DFT results

NbRh2Cu in P4/mmm, cell parameters taken from ZrRh2Cu by PBEsol+SOC → D(E) averaged from about 0.2 eV below to about 0.2 eV above EF 0.279 states/eV per atom, average band velocity magnitude at EF 4.504 10⁵ m/s
NbTi2Ru in P4/mmm by r2SCAN → room-temperature resistivity 37.1 μΩ-cm
MgZn3Te2SSe in Amm2 by PBEsol → harmonic mean of the directional hole effective masses 0.242 m_e, Hill shear modulus 22.06 GPa, VRH Young's modulus 58.24 GPa, largest normal-mode wavenumber at the simulation cell's Brillouin-zone center 348.5 cm⁻¹, energy of mixing ΔE_mix (reference states: MgZn3S3Se and MgZn3Te3Se, both in space group Amm2) -4.454 meV atom⁻¹, νH 0.320
Ba6SrMg2Ca3 in Imm2 by PBEsol → D(E) averaged from about 0.4 eV below to about 0.4 eV above EF 1.286 states/eV per atom, Hill shear modulus 7.23 GPa, VRH Young's modulus 18.23 GPa, largest normal-mode wavenumber at the simulation cell's Brillouin-zone center 132.4 cm⁻¹, energy of mixing ΔE_mix (reference states: Ba2SrCa and Ba2MgCa, both in space group F-43m) 20.78 meV atom⁻¹, νH 0.261
RbCd5 in P6/mmm, on the lattice of RbAu5 by PBEsol → D(E) averaged from about 0.2 eV below to about 0.2 eV above EF 0.439 states/eV per atom, ħω_p (directional average) 5.746 eV, free-carrier plasma energy in the ab plane 4.870 eV, Drude plasma frequency for light polarized along c 7.185 eV, direction-averaged resistivity scaling figure of merit (ρ0λ) 12.96 10⁻¹⁶ Ω m², ab-plane ρ × λ 15.81 10⁻¹⁶ Ω m²
ScSnTe in P4/nmm by HSE06 → volume 25.1 Å³ per atom
RbNbO3 in P4mm by r2SCAN (remark: without LO-TO splitting) → ω_max(Γ) 855 cm⁻¹
Y3Si2 in R-3m by optB88-vdW → D(E) averaged from about 0.2 eV below to about 0.2 eV above EF 1.255 states/eV per atom
MgCd2S2Te in P3m1 by SevenNet-l3i5 (machine-learned potential) → Hill shear modulus 15.30 GPa, VRH Young's modulus 41.18 GPa, elastic stiffness c11 67.69 GPa, elastic stiffness c12 33.99 GPa, elastic stiffness c13 30.76 GPa, elastic stiffness c33 74.60 GPa
Ti2MoC2Si in P-6m2 by HSE06 → volume 11.7 Å³ per atom
Pd2InAl in P4/mmm by r2SCAN → phonon-limited basal-plane resistivity at 300 K 8.310 μΩ-cm, ρc (phonon-limited, 300 K) 9.353 μΩ-cm, electron-phonon mass enhancement parameter λ 0.391, electronic mean free path ℓ at 300 K 12.42 nm
GaAl5N4P2 in P3m1, at 3 GPa by r2SCAN → unit-cell parameter a 3.316 Å, unit-cell edge length c 16.41 Å, density 3.427 g cm⁻³, mean nearest-neighbour distance 1.967 Å, distance from gallium to the closest atom in its first coordination shell 1.968 Å, d_max from Ga to its first coordination shell 2.192 Å